Cd₂Hg₃Zn₃Te₈ (space group No. 81), Sb on the Zn site (site 2 of 2), 1 in 6
functional: PET-OMAD-S (machine-learned potential)
substitution energy: 1.77 eV

Zr₂S₃ (space group No. 163), Ta on the Zr site (site 2 of 3), 1 in 16
functional: r²SCAN+SOC
remark: doubtful: it includes the strain energy of another functional's geometry
substitution energy: 2.12 eV

Ti₃Ni₄Si₄ (space group No. 12), Mn on the Ti site (6-fold site), 1 in 9
functional: MACE-MPA-0 (machine-learned potential)
substitution energy: 1.65 eV

Zn5STe4 (space group Cm), Cl substituting for Te (site 2 of 2), 1 in 12
functional: WC
remark: doubtful: it includes the strain energy of another functional's geometry
substitution energy: 0.60 eV

Cd₆ZnS₄Se₃ (space group No. 160), P on the S site (site 3 of 4), 1 in 12
functional: DFT (PBEsol)
remark: doubtful: it relaxed to a cell whose proportions differ from the given one's by over 8%
substitution energy: 2.28 eV

RuPtNi2Al4 (space group P4/mmm), Au substituting for Ni (site 1 of 2), 1 in 8
functional: PET-OMat-S (machine-learned potential)
substitution energy: 1.02 eV

Ca₆YSe₈ (space group No. 139), Hf on the Ca site, 1 in 12
functional: DFT (PBEsol)
substitution energy: -0.84 eV

CaMgZn2Al2 (space group P-3m1), Ag substituting for Zn, 1 in 12
functional: mBEEF
remark: doubtful: it includes the strain energy of another functional's geometry
substitution energy: -0.36 eV